At the r2SCAN+U level, Sr3LaCr2O8 (Amm2) shows a heat of formation of -2.99 eV/atom.